Computed values

IGZO (InGaZnO<sub>4</sub>) (P2/m), W<sub>Ga</sub>, cation-ordered phase, lowest-total-energy configuration at each defect charge; HSE06 (remark: not checked against measurements); lowest principal elastic dipole moment at charge +3 and E<sub>F</sub> = E<sub>v</sub> (positive sign: defect expands the lattice): 8.0 eV; intermediate principal value of the force dipole tensor (elastic dipole, positive for dilation of the crystal) in the +3 charge state, E<sub>F</sub> at the valence band top: 13.5 eV; largest principal value of the elastic dipole tensor in charge state +3 with the Fermi level at the VBM (positive for lattice expansion): 24.7 eV
α-Al2O3 (R-3c), interstitial Ag, in the lowest form on its migration path; HSE06 (remark: a rival form or path lies close; not checked against measurements); defect relaxation volume in charge state +2 at E<sub>F</sub> = E<sub>VBM</sub>: 21.6 Å3; relaxation volume for q = +2, E<sub>F</sub> at the CBM: 38.0 Å3
clean RuAl(110) surface, surface Al atom (bonded to 6 Ru and 4 Al, and to Ga of the adsorbate; 0.1 Å below the adsorbate-free surface's top heavy atom; one of 2 alike) beside reacted GaEt3 (split into C2H5Ga (on Al and Ru) and 2 × C2H5 (on Ru)), adsorption density 1.00 nm⁻²; RPBE ΔSCF on r2SCAN+rVV10 geometries (remark: its lab check passed, but had no case like this; other products may be lower); ΔBE(Al 2p3/2) vs. the substrate peak: 0.70 eV
amorphous SiO2 with 4.1 OH per nm², (benzene)(1,3-cyclohexadiene)ruthenium adsorbed on a full inhibitor layer of acetic acid (bound by AcOH + OH* → C2H3O2* + H2O; 3.4 per nm²), less one molecule per cell,, 1.45 nm² cell; r2SCAN+rVV10 (remark: not checked against measurements; one patch of a glass that a learned potential made; the slab has a lower form); energy of molecular adsorption, with negative values meaning bound: -0.74 eV
the gas-phase reaction SiCl2(NH2)2 → SiCl(NH2)2 + Cl; a collision-limit estimate on ωB97M-V//PBE0-D3(BJ) (remark: not checked against measurements); log10 k<sub>∞</sub> (s⁻¹), upper bound, 200 °C: -36.6; log10 k<sub>∞</sub> (s⁻¹), upper bound, 300 °C: -27.2; log10 k<sub>∞</sub> (s⁻¹), upper bound, 400 °C: -20.6
the gas-phase reaction MoOF4 + Si(OCH3)(OSiH3)3 → MoO(OSi(OSiH3)3)F3 + CH3F, second reactant: a molecular model of a methoxy group; surface modeled: silica; PBE0-D3(BJ)//ωB97X-D3(BJ) (remark: not checked against measurements; the new group bends back onto the metal, which a surface may not allow); Δ<sub>r</sub>H(298 K): -12.6 kJ mol⁻¹
diamond-cubic Ge (Fd-3m), interstitial O, at the measured lattice, charge 0, atom: Ge with 1 O at 1.79 Å and 3 Ge at 2.42 to 2.43 Å, 1.8 Å from the defect; r2SCAN; ground-state Bader charge of Ge: 0.57 e; Bader charge difference Δq of Ge (defective minus pristine crystal): 0.57 e
gaseous CdMe⁺, singlet, cation of: methylcadmium; ωB97X-D3(BJ); zero-point vibrational energy: 0.972 eV; lowest harmonic frequency: 455 1/cm; harmonic wavenumber of the highest-frequency mode: 3240 1/cm
Sc dopant on the Hf site at the 180° (010) domain wall in orthorhombic Pca2_1 HfO<sub>2</sub>, Pbca-like wall, tetragonal mode reversed, polar layers in registry, charge state -1, defect at (0, 0, 0) in the nonpolar parent cell, one defect per 53 Å² of wall, wall motion with O passing through the cation plane; r2SCAN+rVV10 (remark: not checked against measurements); barrier to domain-wall motion in the defect-free reference, same wall area: 0.826 eV
Mo (Im-3m), Si on Mo's site; optB86b-vdW on r2SCAN geometries (remark: not checked against measurements); solution energy of Si relative to bulk Si: -0.57 eV
monoclinic HfO2 (P21/c), F on O's site next to interstitial H, on the O site with 3 Hf neighbours at a mean 2.08 Å, net spin 0 μB at charge 0 and 1 μB at charge -1; r2SCAN (remark: one charge is never the lowest (negative U); one charge would lose its carrier to a band; such values missed their lab check); structural relaxation energy of the q = 0 state from the atomic positions of the q = -1 state: 0.84 eV; dimensionless Huang–Rhys coupling constant S for the defect relaxing in charge state 0 from its charge -1 geometry: 20; effective mode energy in charge state 0, one-dimensional 0/-1 configuration coordinate: 33 meV; effective mode energy in charge state -1, one-dimensional 0/-1 configuration coordinate: 23 meV
zinc-blende SiGe (F-43m), interstitial Ge, an ordered alloy, charge 0; r2SCAN (remark: such values missed their lab check; metastable, as the same atoms form a lower defect; one k-point can split like atoms by about 0.3 eV; the frozen core may make Si's shifts 10 to 20% too large); Si 2p initial-state CLS (binding-energy scale, perfect-crystal reference) of one atom at a distance of 1.3 Å from the defect centre: -0.06 eV; initial-state ΔE<sub>B</sub>(Si 2p) w.r.t. perfect crystal (avg. of 2 atoms at r = 3.6 Å from defect center, lower-valued of 2 site types at this r): 0.16 eV; mean Si 2p BE shift vs. defect-free bulk in the initial-state approximation (2 atoms 3.6 Å from the defect centre, higher-valued of 2 groups at this distance): 0.21 eV; Si 2p ΔBE (initial state, defective minus perfect crystal, 2-atom average at 4.1 Å from the defect center): -0.08 eV
HiPr-amd adsorbed on Si-terminated NiSi2(111), HiPr-amd: N,N'-diisopropylacetamidine; rev-vdW-DF2 (remark: this method missed its lab check on binding energies); harmonic-oscillator adsorption free energy at 10 Pa, 200 °C: 0.12 eV; harmonic-oscillator adsorption free energy at 10 Pa, 300 °C: 0.42 eV; harmonic-oscillator adsorption free energy at 10 Pa, 400 °C: 0.73 eV
Y_Hf–V_O complex at the 180° (010) domain wall in orthorhombic Pca2_1 Hf<sub>0.5</sub>Zr<sub>0.5</sub>O<sub>2</sub>, tetragonal displacement pattern kept, polar layers unshifted, cations ordered on alternate (001) planes, +1 charge state, defect at (x, y, z) = (0, 0, 0) and (0.25, -0.25, 0.25) of the nonpolar parent cell, 3-fold O site, areal defect density 1/(53 Å²) on the wall; r2SCAN on r2SCAN+rVV10 geometries (remark: not checked against measurements; uncorrected for its images' field, which can attract the wall); magnitude of ΔE between the domains on either side of the wall: 0.063 eV
O vacancy with 2 N in place of 2 O beside it near the interface of amorphous Al<sub>2</sub>O<sub>3</sub> on amorphous InGaZnO<sub>4</sub>, 0.2 Å into the a-InGaZnO<sub>4</sub> from interface 1; HSE06 (remark: one site in one model); total spin magnetic moment (q = -1): 1 μ_B; largest atomic Hirshfeld spin population, on Ga, charge state -1: 0.32 μ_B
P substituting for Ni at the Σ3 (112)[1-10] symmetric tilt grain boundary in NiAl with the CsCl structure, area per solute atom of 0.80 nm²; PBEsol (remark: not checked against measurements); ΔE<sub>seg</sub> for the lowest-energy segregation site, bulk NiAl substitutional reference (negative = attractive): -0.76 eV
NH<sub>2</sub>/NH-terminated amorphous Si<sub>3</sub>N<sub>4</sub> (4.3 NH<sub>2</sub>/nm², 4.3 NH/nm²), reaction WF6 → WF5* + F* at a full inhibitor layer of acetylacetone (enol) (bound by Hacac + NH2* → C5H7O2* + NH3; 3.4 per nm²), less one molecule per cell,, 1.16 nm² supercell; rev-vdW-DF2//r2SCAN+rVV10 (remark: not checked against measurements; an unconfirmed saddle; its edge-sharing tetrahedra may be unusually reactive; one patch of a glass that a learned potential made; the slab has a lower form); E<sub>TS</sub> relative to the separated reactants: 1.31 eV; activation energy E<sub>a</sub> referenced to the adsorbed state: 1.69 eV; inhibitor-induced shift in transition-state energy (inhibited minus uninhibited surface, each at its best site): 1.63 eV
Zr + Hg system (two neutral atoms in free space), lowest electronic state identified; scalar-relativistic r2SCAN; energy of the next electron configuration found above the lowest at 0.35 Å separation: 0.47 eV; energy of the next electron configuration found above the lowest at 0.45 Å separation: 0.09 eV; energy of the next electron configuration found above the lowest at 0.5 Å separation: 0.42 eV; energy of the next electron configuration found above the lowest at 0.6 Å separation: 0.21 eV; energy of the next electron configuration found above the lowest at 0.7 Å separation: 0.20 eV; energy of the next electron configuration found above the lowest at 0.8 Å separation: 0.04 eV
the reaction cyclo[CH2CH2CH2CH2CH2CH2]* → cyclo[CH2CH2CH2CH2CH2CH]* + H* on W(110); r2SCAN+rVV10//rev-vdW-DF2 (remark: not checked against measurements); Δ<sub>r</sub>E for separately adsorbed species: -0.58 eV
Σ5 (310)[001] symmetric tilt grain boundary in bcc Nb; PBEsol + Landauer transport (remark: the same calculation in r2SCAN missed its lab check); specific resistance: 0.512 fΩ m²; mean probability of electron backscattering at the interface: 49.9 %; Landauer conductance per unit area: 0.9739 ×10¹⁵ S/m²
BH3 adsorbed on Ni(111); detailed balance with unit sticking on RPBE//rev-vdW-DF2 (remark: the same calculation in rev-vdW-DF2 missed its lab check on binding energies); lg(k<sub>des</sub>/s⁻¹) at T = 200 °C: -0.7; lg(k<sub>des</sub>/s⁻¹) at T = 300 °C: 2.3; lg(k<sub>des</sub>/s⁻¹) at T = 400 °C: 4.4
non-crystalline In-Ga oxide of metal composition In:Ga = 3:1, O atom (bonded to 4 In; 3.56 Å from the defect) at an O vacancy (charge +2; the missing O was bonded to 3 In; nearest metals In at 2.3 Å, In at 2.4 Å, In at 2.5 Å, In at 2.8 Å and Ga at 3.7 Å); LAK on r2SCAN geometries (remark: such values missed their lab check; a learned potential made the glass); ¹⁷O C_Q: 2.57 MHz
the aqueous cleavage of the Ga-N bond of Ga(OH)2(H2O)-NHGa(OH)2(H2O) (a cluster model of GaN) by HO2⁻ (keeping its O-O bond), 3 further explicit waters, etchant at 1 mol/L, a path on which the metal first binds the new group; r2SCAN-D4/SMD//B3LYP-D4 (remark: this method missed its lab check; includes the metal's uptake of water; the metal may hold too few waters; forms with a further bridge, which can be much lower, were left out); ΔG of the reactant complex vs. separated reactants (25 °C): -56.1 kJ mol⁻¹; Gibbs free energy of the first transition state (Ga-O bond formation and H transfer) relative to the separated reactants at 25 °C: -27.3 kJ mol⁻¹; Gibbs energy with respect to the infinitely separated reactants of the intermediate with the bond intact and a new group other than water coordinated to the metal at 25 °C: -51.6 kJ mol⁻¹; Gibbs free energy change ΔG on going from the separated reactants to the second TS (Ga–N scission) at 25 °C: 9.8 kJ mol⁻¹; product-complex free energy at 25 °C, referenced to the free reactants: -61.8 kJ mol⁻¹
Si(001)-(2×1) with H on the surrounding sites and one Ga atom in the nearest non-bonded equivalent top-layer site, reaction Ge2H6(g) → GeH3* + GeH3* (dissociative adsorption) at the two atoms of one dimer (bare Si and bare Si), hydrogen-free gallium atom, 2.36 nm² lateral cell; RPBE//r2SCAN+rVV10 (remark: not checked against measurements); energy of adsorption before reaction, with negative values for bound states: 0.08 eV; overall reaction energy, from the separated reactants to the product: -1.88 eV
otherwise H-covered 4H-SiC(000-1), reaction H(g) + F* → HF(g) (abstraction by a radical) at a surface C atom, a neighbouring C bears H, 0.98 nm² cell; rev-vdW-DF2//r2SCAN+rVV10 (remark: not checked against measurements); energy change on reactant adsorption (adsorbed minus separated): -0.09 eV; reaction energy from separated reactants to separated products: -1.58 eV; reaction energy from isolated reactants to adsorbed products (before desorption): -2.06 eV; energy required to desorb the gaseous product: 0.48 eV
one Hf atom on free-standing monolayer 1H-WSe2 with one W vacancy, where it lands from above; r2SCAN+rVV10 (remark: this method missed its lab check); atom height above the monolayer mid-plane: 0.00 angstrom
LuIrSn (P-62m), r2SCAN structure; PBEsol; ⟨v<sub>F</sub>⟩: 4.65 ×10⁵ m/s
reaction cyclo[C(C(C)(CH2))CH(O)CC(C)CHCH]* → CH2C(C)CCHCHC(C)CCHO* on Ru(0001); harmonic transition-state theory on optB88-vdW//rev-vdW-DF2 (remark: the same calculation in rev-vdW-DF2 missed its lab check on barriers); base-10 logarithm of the forward reaction rate constant in s⁻¹ at 200 °C: 8.0; base-10 logarithm of the forward reaction rate constant in s⁻¹ at 300 °C: 9.0; base-10 logarithm of the forward reaction rate constant in s⁻¹ at 400 °C: 9.7; log₁₀ of the backward rate constant k<sub>b</sub> (s⁻¹) at 300 °C: 3.3
an isolated pair of neutral Cl and Cr atoms, lowest electronic state found, spin-unrestricted; scalar-relativistic CCSD(T) (remark: unlike r2SCAN's); difference between the numbers of majority- and minority-spin electrons at 1.2 Å: 3; difference between the numbers of majority- and minority-spin electrons at 1.3 Å: 3; difference between the numbers of majority- and minority-spin electrons at 1.4 Å: 3
amorphous 3:1:1 indium-gallium-zinc oxide, In atom (bonded to 6 O; 3.67 Å from the defect) at interstitial H (charge -1; as H on metal; nearest metals In at 1.8 Å, Ga at 1.8 Å, In at 3.1 Å, Ga at 3.1 Å and In at 3.4 Å); r2SCAN (remark: not checked against measurements; a learned potential made the glass; usually not the lowest form at this charge; without the cell's charged background, about 0.2 eV higher per unit of positive charge; with the core hole its sign may differ); initial-state chemical shift of the In 1s binding energy from its mean in the defect-free film: -0.24 eV; initial-state ΔBE(In 1s) vs. the same atom without the defect: -0.08 eV
V_Te point defect in a suspended 2H-MoTe<sub>2</sub> monolayer; rev-vdW-DF2; favored charge state with the Fermi energy at the gap centre: 0.00 e
Zr<sub>2</sub>Al (I4/mcm); PBEsol + Boltzmann transport (remark: the same calculation in r2SCAN missed its lab check; the mean free path is too short for Boltzmann transport to be reliable); a-axis phonon-limited resistivity at 373 K: 77.0 uOhm cm; c-axis phonon-limited resistivity at 373 K: 46.6 uOhm cm; directionally averaged electron-phonon resistivity at 373 K: 63.2 uOhm cm